{"formula": "La5O2NS4", "sg": "#12", "case": "conduction-band electrons", "xc": "HSE06 with spin–orbit coupling", "highest power factor over relaxation time (300 K) [×10¹⁰ W/(m K² s)]": 3.6, "highest power factor over relaxation time (600 K) [×10¹⁰ W/(m K² s)]": 8.5, "highest power factor over relaxation time (900 K) [×10¹⁰ W/(m K² s)]": 13}
{"formula": "BaNiTeO6", "sg": "#149", "xc": "r²SCAN+U", "remark": "signs depend on the cell's orientation", "piezoelectric stress coefficient (e14) [C/m²]": -0.14, "piezoelectric stress coefficient (e22) [C/m²]": -0.38}
{"formula": "LiInF4", "sg": "Pbcn", "xc": "r²SCAN", "remark": "without LO-TO splitting", "highest zone-center phonon [cm-1]": 572}
{"formula": "Hf2GaC", "sg": "#194", "xc": "PBEsol with spin–orbit coupling", "resistivity at 300 K [μΩ cm]": 18.0}
{"formula": "MgZnSe2", "sg": "#26", "case": "p-type conduction", "xc": "HSE06 with spin–orbit coupling", "Seebeck coefficient at 300 K (doping 1e+18 per cm³) [μV/K]": 546, "Seebeck coefficient at 300 K (doping 1e+19 per cm³) [μV/K]": 350, "Seebeck coefficient at 300 K (doping 1e+20 per cm³) [μV/K]": 167, "Seebeck coefficient at 300 K (doping 1e+21 per cm³) [μV/K]": 48}
{"formula": "CaVO2", "sg": "#166", "xc": "r²SCAN+U", "rms displacement at 298 K (Ca, c) [Å]": 0.069, "rms displacement at 298 K (Ca, perpendicular to c) [Å]": 0.063, "rms displacement at 298 K (V, c) [Å]": 0.061, "rms displacement at 298 K (V, perpendicular to c) [Å]": 0.061, "rms displacement at 298 K (O, c) [Å]": 0.069, "rms displacement at 298 K (O, perpendicular to c) [Å]": 0.069}
{"formula": "CrBe2 Laves phase", "xc": "HSE06", "electronic permittivity": 20.6, "refractive index": 4.54, "birefringence": 0.236, "reflectance below the gap": 0.408, "electronic polarisability [Å³ per formula unit]": 5.89}
{"formula": "InTeSe3", "sg": "#11", "case": "conduction-band electrons", "xc": "HSE06 with spin–orbit coupling", "Seebeck coefficient at 600 K (doping 1e+18 per cm³) [μV/K]": 6, "Seebeck coefficient at 600 K (doping 1e+19 per cm³) [μV/K]": 6, "Seebeck coefficient at 600 K (doping 1e+20 per cm³) [μV/K]": 4, "Seebeck coefficient at 600 K (doping 1e+21 per cm³) [μV/K]": -7}